Simulation summary

| Crystal | Symmetry | System | Method | Remark | Formation energy [eV per atom] | lab value |
|---|---|---|---|---|---|---|
| ordered In0.75Al0.25As | Pm | P1 chemical order, 42% hetero-pairs | LDA | doubtful: it includes the strain energy of another functional's geometry | -0.3 | - |
| BaSrRhPb | R3m | - | PBEsol | - | -0.3 | - |
| Mg5ZnS4Te2 | P3m1 | - | MACE-MPA-0+D3(BJ) (machine-learned potential) | - | -1.1 | - |
| Mo6Al7 | R-3m | - | optB88-vdW | doubtful: it includes the strain energy of another functional's geometry | -0.1 | - |
| InB4P2As3 | Imm2 | - | LDA | doubtful: it includes the strain energy of another functional's geometry | 0.0 | - |
| InAsS4 | I-4 | - | SCAN+rVV10 | - | -0.4 | - |
| ZrPtO4 | I41md | - | PBEsol | - | -2.0 | - |
| GeSe2 | P41212 | - | MACE-MPA-0 (machine-learned potential) | - | -0.2 | GeSe2 (phase not stated): formation enthalpy = -90 kJ/mol (298 K) |